compound  method  remark  reaction energy at infinite separation of the adsorbed species [eV]
reaction CH₃C(C)C(CH₃)O* + O* → CH₃C(C)C(CH₂)O* + OH* on the Ru(0001) surface  rev-vdW-DF2  not checked against measurements  0.48